First-principles data

PBEsol (partly with r²SCAN force constants) + T-matrix and Boltzmann transport predicts that the F_C defect in 4H-carborundum (4H polytype, hexagonal (h) C site, neutral, 1 unpaired electron, F relaxed off the site, averaged over directions) (remark: the same calculation in r2SCAN missed its lab check; leaves out scattering by the defect's spin or reorientation; may not be converged in the phonon mesh; rough, as it's largely extrapolated to long waves; from a small supercell, whose images affect the defect strongly; rough, as an atom is too loosely held to be harmonic) has a lattice thermal conductivity at 300 K for a defect concentration of 1 × 10²¹ cm⁻³ of 43.6 W/m-K.